Calculated properties

PBE0-D3(BJ)/SMD//B3LYP-D4 predicts that aqueous Ge-O scission with HF2⁻ as the etching species (Ge(OH)3-OGe(OH)3 cluster for GeO2) (3 further explicit waters, etchant at 1 mol/L, associative path) (remark: this method missed its lab check) has a Gibbs energy change ΔG for forming the prereaction complex from the separated reactants at 25 °C of -6.5 kJ mol⁻¹, a free energy of the Ge–F bond-forming transition state TS1 relative to the isolated reactants at 25 °C of 14.7 kJ mol⁻¹, a relative Gibbs energy of intermediate 1 (adduct, 25 °C, separated reactants = 0) of 8.3 kJ mol⁻¹, a Gibbs free energy of the second transition state (H transfer) relative to the separated reactants at 25 °C of 11.3 kJ mol⁻¹, a Gibbs free energy change from the separated reactants to the second intermediate, an adduct, at 25 °C of 13.0 kJ mol⁻¹ and a ΔG(TS3, Ge–O cleavage) vs. separated reactants at 25 °C of 17.2 kJ mol⁻¹.
CCSD(T)//ωB97X-D3(BJ) gives the reaction TiF2(OH)(g) → TiF(OH)(g) + F(g) (remark: not checked against measurements) a bond dissociation energy at 0 K of 6.49 eV.
ωB97M-V//ωB97X-D3(BJ) gives gaseous MnO(OH)2⁺ (cation of: dihydroxooxomanganese) (remark: a ground state's spin is unsure; spin-contaminated) a ground-state multiplicity of 3.
DFT-LDA gives planar-constrained hexagonal h-AlN with 33.3% of the cations replaced by Lu (clamped to the wurtzite phase's (0001) plane at 0% biaxial strain, one quasi-random Al32Lu16N48 cell) (remark: not checked against measurements) a lattice parameter a of 3.290 Å and a lattice parameter c of 4.603 Å.
HSE06 on r2SCAN geometries gives a Ga atom (with a share of the trapped electrons; neighbours O at 1.84, 1.97 and 1.98 Å; nearest metal In at 2.93 Å; 1.61 Å from the defect) at an O vacancy (charge 0; the missing O was bonded to 1 In, 1 Ga and 1 Zn; nearest metals Ga at 1.6 Å, In at 2.4 Å, Zn at 2.5 Å, Zn at 2.8 Å and In at 3.0 Å) in a-InGaZnO4 obtained at a quenching rate of 270 K ps⁻¹ (remark: such values missed their lab check; a learned potential made the glass; it may ionize in a larger cell) a nuclear quadrupole coupling constant C_Q of ⁷¹Ga of -19.0 MHz and an electric field gradient asymmetry parameter of 0.46.
detailed balance with unit sticking on rev-vdW-DF2 predicts that HN(CH3)2 adsorbed on the Si-terminated (112) surface of tetragonal MoSi2 (remark: this method missed its lab check on binding energies) has a log10(k_d/s⁻¹) for desorption at 200 °C of 3.0, a log10(k_d/s⁻¹) for desorption at 300 °C of 5.3 and a log10(k_d/s⁻¹) for desorption at 400 °C of 7.0.
RPBE-D3//r2SCAN+rVV10 gives Si(nPr)(OMe)3 adsorbed on amorphous SiO2 with 4.1 Si-CH3 per nm² (coverage 0.69 per nm², intact) (remark: not checked against measurements; one small patch, and a learned potential made the glass) an electronic adsorption energy ΔE_ads, exothermic negative of -0.77 eV.
r2SCAN+rVV10 gives Zr on Mo's site in free-standing monolayer 2H-MoS2 (remark: a lower bound, as the guest's own compounds aren't counted; not checked against measurements) a Mo-rich formation energy for charge state q = 0, with zirconium supplied from its hcp metal of -0.41 eV and a S-rich formation energy for charge state q = 0, with zirconium supplied from its hcp metal of -3.18 eV.
r2SCAN + Boltzmann transport gives Al-terminated L12 Al3Li(100) with a flat, clean surface (primitive surface cell) (remark: this method missed its lab check on pure metals) a degree of diffuse electron scattering, 1 - p (0 when purely specular) of 0.069, a resistivity size-effect coefficient per surface, Δρ × t, thick-film limit of 1.06 μΩ cm nm, a diffuse scattering fraction 1 - p before relaxation (0 for specular scattering) of 0.069 and a resistivity size-effect coefficient per surface, Δρ × t, thick-film limit, diffuse limit (p = 0) of 15.39 μΩ cm nm.
ωB97M-V//r2SCAN+rVV10 predicts that SF6 adsorbate on NH2/NH-terminated β-Si3N4(0001) (6.0 NH2 nm⁻², 6.0 NH nm⁻²) (coverage 0.67 per nm², intact) (remark: not checked against measurements) has an electronic adsorption energy ΔE_ads, exothermic negative of -0.25 eV.
HSE06 ΔSCF on r2SCAN geometries gives an O atom (neighbours Ga at 1.87 Å (which has 5 O), Ga at 1.88 Å (4 O), Ga at 1.96 Å (4 O); 2.87 Å from the defect) at an O vacancy (charge +2; the missing O was bonded to 2 In and 2 Ga; nearest metals Ga at 2.0 Å, In at 2.4 Å, In at 3.0 Å, Ga at 3.1 Å and In at 3.3 Å) in amorphous In-Ga-O with In:Ga = 1:5 (remark: not checked against measurements; a learned potential made the glass; includes a lasting rearrangement of the glass; without the cell's charged background, about 0.2 eV higher per unit of positive charge) an O 1s core-level binding energy shift relative to the O average in the defect-free film of 0.31 eV.
ωB97M-V/SMD//B3LYP-D4 with no outer waters gives the aqueous conversion of [In(H2O)6]³⁺ (octahedral, singlet) to [In(H2O)8]³⁺ (square antiprismatic, singlet) (balanced by liquid water) (remark: not checked against measurements) a standard Gibbs free energy change at 25 °C of 23.5 kJ mol⁻¹.